Ir(111) with no preadsorbed species, band of the antisymmetric C-H stretch of CH3 bonded to Ir (2 modes per cell) at the reacting site before the step Me* → CH2* + H* (earlier: Me is adsorbed alone), 1.0 nm² supercell / DFT-PBEsol (remark: such values missed their lab check in r2SCAN+rVV10) / harmonic band position averaged over modes with intensities as weights: 3041 cm^-1
amorphous SiO2 surface with OSiMe3 and OH densities of 2.1 and 2.1 nm⁻², respectively, O atom (in C5H10O2; bonded to H and C; donating an H bond to O) of reacted tBuCOOH (turned into C6H13O2 (with CH3 from the slab, on Si)), adsorbed at a surface density of 0.69 × 10¹⁴ per cm² / r²SCAN ΔSCF on r²SCAN+rVV10 geometries (remark: its lab check passed, but had no case like this; one small patch, and a learned potential made the glass; the surface is metastable, as it has a lower form; other products may be lower) / O 1s binding energy (referenced to the vacuum level of the adsorbate-free surface, calibrated to one measured line): 537.10 eV / O 1s BE shift from the substrate signal: -0.48 eV / ΔBE_initial(O 1s) vs. substrate peak: -0.76 eV / final-state (screening) contribution to the O 1s binding energy shift from the substrate line: 0.28 eV
zinc-blende InP [F-43m], B on P's site, neutral, 2 unpaired electrons, 1e20 defects/cm³ / HSE06 (partly with r²SCAN force constants) + T-matrix and Boltzmann transport (remark: the same calculation in r2SCAN missed its lab check; leaves out scattering by the defect's spin or reorientation; rough, as its electronic state depends on the k-points) / average phonon-defect scattering rate at 0.5 THz due to the mass difference only: 0.0014 ns⁻¹ / average phonon-defect scattering rate at 1 THz due to the mass difference only: 0.026 ns⁻¹ / average phonon-defect scattering rate at 1.5 THz due to the mass difference only: 0.19 ns⁻¹ / average phonon-defect scattering rate at 2 THz due to the mass difference only: 1.0 ns⁻¹ / average phonon-defect scattering rate at 3 THz due to the mass difference only: 1.0 ns⁻¹
4H-carborundum, substitutional Nb on the Si site (NbSi), 4H, Si(k) site, charge state -1, 2 unpaired electrons / r²SCAN + T-matrix (remark: not checked against measurements; the defect's scattering is probably a little low; a charged defect's resonance can depend on the cell's size; leaves out scattering by the defect's spin or reorientation; rough, as its electronic state depends on the k-points) / f_res,min from the phonon scattering phase shifts, sharp or broad resonance: 3.6 THz
reaction Ru(dmpd)2* → Ru(CH3C(CH)CHC(CH2)CH3)(dmpd)* + H* on Ru(0001) precovered with 3.8 NH per nm², 1.59 nm² cell, dmpd: 2,4-dimethylpentadienyl / harmonic transition-state theory on rev-vdW-DF2 (remark: this method missed its lab check on clean surfaces' barriers; any barrier to entering the layer is left out; may be too fast, as any rise to the separated fragments isn't counted) / log10 of the reactive sticking coefficient at 300 °C, neglecting site blocking by the layer: 0.0
Pt atom dissolved interstitially in amorphous Ru50Ti50, seeded in the largest open-volume sites and relaxed, site-averaged / DFT-r2SCAN (remark: a learned potential made the glass) / Bader charge of Pt at the transition state of the easiest hop: -1.46 e / Bader volume of Pt at the transition state of the easiest hop: 22.1 Å³ / magnetic moment of Pt at the saddle point of the lowest-barrier hop: 0 μB / dNN(Pt) at the saddle point of the lowest-barrier hop: 2.44 Å
zinc-blende ZnS [F-43m], P on S's site, net spin 1 μB at charge +2 and 0 μB at charge +1 / HISS (remark: one charge is never the lowest (negative U); this method missed its lab check) / charge-state transition level (2+/1+) referenced to the VBM: 0.30 eV / charge-state transition level (2+/1+) under the CBM: 3.62 eV
Pd2Si (dipalladium silicide) [P-62m], substitutional Y on the Pd site (YPd), lowest of the nonequivalent sites, elemental-reference or zero-vacancy-energy bounds for the rich limits, equilibrium with other compounds disregarded / PBEsol on r²SCAN geometries (remark: not checked against measurements) / Y impurity formation energy in the Pd-rich limit, referenced to bulk Y: -0.49 eV / Y impurity formation energy in the Si-rich limit, referenced to bulk Y: -1.64 eV
clean Ge(001)-2×1, strained by −3.0% in its plane, neutral S atom on Ge's site, 1.20 nm² cell / RPBE//r²SCAN+rVV10 (remark: r2SCAN+rVV10 missed its lab check) / segregation energy to the first (top) atomic layer from the 9th (negative = energetically favored): -2.66 eV / second-layer (first subsurface layer) segregation energy, referenced to the ninth layer, negative if favourable: -1.57 eV / segregation energy from layer 9 to layer 3 (beneath a dimer row), negative if favorable: -1.30 eV / E(layer 4, between dimer rows) − E(layer 9): -0.61 eV / segregation energy from the ninth to the sixth atomic layer, negative if favourable: -0.14 eV
product-side complex in the gas-phase protolytic ligand exchange Hf(CH3O)4 + HBr → Hf(CH3O)3Br + CH3OH, S = 0 / ωB97X-D3(BJ) / ΔS with respect to the free reactants at 298 K and 1 bar: -137.0 J/(mol K) / sum of Hirshfeld charges on the atoms of the first reactant: 0.10 e
a single N adatom on Hf(0001) / DFT-PBEsol (remark: the same calculation in r2SCAN+rVV10 missed its lab check on barriers) / lowest hopping diffusion barrier: 0.972 eV
dissociation of adsorbed Si3H8 into adsorbed SiH3SiH2SiH2 and H on I-covered, Si-terminated tetragonal MoSi2(112) (5.6 I nm⁻²), 1.24 nm² surface supercell / harmonic transition-state theory on r²SCAN+rVV10//rev-vdW-DF2 (remark: the same calculation in rev-vdW-DF2 missed its lab check on clean surfaces' barriers; the surface itself rearranges; the layer rearranges into a higher form than its reference, and a lower one may exist; the barrier may be far too high, as the path may not begin at the reactant's lowest pose; the search may have missed a lower arrangement of the layer) / lg(k_rev/s⁻¹) at 300 °C, site-normalised, unit coverages: 2.7
the transition state of the gas-phase protolysis Al(CH3)2I + HI → Al(CH3)I2 + CH4, singlet path / ωB97X-D3(BJ) / imaginary frequency magnitude: 692 cm^-1 / length of the additional Al-H bond between the two reactants: 1.93 Å / Al-H Mayer bond order (extra bond between the reactants): 0.13 / sum of Hirshfeld charges on the atoms of the first reactant: -0.08 e
transition state of the gas-phase protolysis Rh(hfac)(CO)2 + HI → RhI(CO)2 + Hhfac, singlet path; Hhfac: hexafluoroacetylacetone (enol), hfac: hexafluoroacetylacetonate / ωB97X-D3(BJ) / length of the developing hydrogen–oxygen bond: 1.87 Å / Mayer bond order of the forming H-O bond: 0.04
gas-phase dissociative electron attachment e⁻ + VH(OEt)3 → V(OEt)3⁻ + H / B2GP-PLYP-D3(BJ)//ωB97X-D3(BJ) (remark: not checked against measurements) / 0 K thermochemical threshold energy: 1.55 eV
SiO2 on 4H-SiC(11-20), Si atom (bonded to 4 C at 1.86 to 1.97 Å; 3.0 Å from the defect's centre; 3.8 Å into the 4H-SiC from the interface) at a Si vacancy (charge +2; 2.2 Å into the 4H-SiC from the interface) in a stack / HSE06 ΔSCF (remark: atoms' shifts narrowly missed their lab check; one small model of the interface; includes a wider rearrangement of the stack; atoms move off their sites; the frozen core made Si's shifts 12% too large in test molecules) / Si 2p binding energy minus its average over interior sites of the 4H-SiC without the defect: 1.02 eV
bare AlN(10-10), C atom (in C6H14N; bonded to 3 H and C; C-C 1.54 Å; one of 2 alike) of the adsorbed product of the step SiH3(NiPr2) → SiH3* + NiPr2*, coverage 1.08 per nm² / PBEsol ΔSCF on r²SCAN+rVV10 geometries (remark: its lab check passed, but had no case like this; the product may have lower forms) / C 1s binding energy (referenced to the vacuum level of the adsorbate-free surface, calibrated to one measured line): 289.84 eV
the intermediate in the aqueous cleavage of the Ga-N bond of Ga(OH)F(H2O)-NHGa(OH)2(H2O) (a cluster model of GaN) by F⁻, 3 further explicit waters, etchant at 1 mol/L, a path on which the metal first binds the new group; at this point: with the bond whole and a new group other than water on the metal / B3LYP-D4/C-PCM / distance between the central Ga and the leaving N: 1.944 Å
α-beryllium monoxide, Be vacancy defect (VBe), spin state with total moment 2 μB for defect charge 0 and 1 μB for defect charge -1 / DFT-HSE06 / charge-state transition level (0/1-) referenced to the VBM: 1.77 eV / charge-state transition level (0/1-) under the CBM: 7.79 eV
reaction MoCp2Cl2* → MoCpCl2* + (Cp)* on Mo(110) precovered with 3.4 C2H5 per nm², 1.75 nm² surface supercell / RPBE//rev-vdW-DF2 (remark: any barrier to entering the layer is left out; only an estimate, as no saddle converged) / apparent activation energy relative to the gas-phase reactant: 0.57 eV
Si–N scission of a water-solvated silicon nitride cluster (Si(OH)3-NHSi(NH2)3) by HF in combination with the H3O⁺ cation, extra explicit H2O: 3, etchant: 1 mol/L, preassociated, mechanism: associative / ωB97M-V/SMD//B3LYP-D4 (remark: this method missed its lab check; ωB97M-V's Si-N barriers are far below those from measured etch rates) / gas-phase electronic contribution to ΔG‡ at 25 °C: -59.3 kJ mol⁻¹ / continuum solvation contribution to the Gibbs energy of activation at 25 °C: 96.0 kJ mol⁻¹ / vibrational zero-point term in the activation Gibbs energy at T = 25 °C: -6.2 kJ mol⁻¹ / ΔH_therm contribution to ΔG‡(25 °C): -2.7 kJ mol⁻¹ / activation entropy term −TΔS‡ at 25 °C: 7.0 kJ mol⁻¹
bare NiSi(010), in the setting Pnma, whose b is the shortest axis, C atom (bonded to 3 H and C; one of 2 alike) of intact adsorbed ZnEt2, coverage 0.44 per nm² / PBEsol ΔSCF on r²SCAN+rVV10 geometries (remark: not checked against measurements; the thin slab distorts; the surface is metastable, as it has a lower form; at best metastable, as a reacted form is lower) / C 1s core-level shift vs. C bonded to 3 H and C in gaseous DEZ (adsorbate-free surface work function added): -1.60 eV
OsSi (osmium monosilicide) [Pm-3m], freestanding 2.91 nm thick membrane with (110) surface orientation, made, conduction along [001] at 300 K, 14 atomic planes thick / PBEsol on rescaled r²SCAN geometries (remark: not checked against measurements) / Sharvin conductance per unit width with EF shifted by -0.2 eV: 23.0 G₀/nm / Sharvin conductance per unit width with EF shifted by -0.1 eV: 21.0 G₀/nm / Sharvin conductance per unit width with EF shifted by +0.1 eV: 20.0 G₀/nm / Sharvin conductance per unit width with EF shifted by +0.2 eV: 19.6 G₀/nm
amorphous In-Zn-O with In:Zn = 2:1, Zn atom (neighbours O at 1.95, 2.04, 2.05, 2.11 and 2.45 Å; H at 1.97 Å; nearest metal Zn at 2.72 Å; 1.97 Å from the defect) at interstitial H (charge -1; as H on metal; nearest metals Zn at 2.0 Å, In at 2.0 Å, Zn at 2.0 Å, Zn at 2.3 Å and Zn at 3.1 Å) / LAK on r²SCAN geometries (remark: such values missed their lab check; a learned potential made the glass; it may ionize in a larger cell; usually not the lowest form at this charge) / electric quadrupole interaction constant C_Q(⁶⁷Zn): -20.6 MHz / quadrupole asymmetry parameter η: 0.61